Calculated properties

r2SCAN+rVV10 gives a (101)-oriented surface of tetragonal Ta2Nb2Mn intermetallic [No. 139] (d_slab = 12.4 Å) a work function φ of 3.55 eV.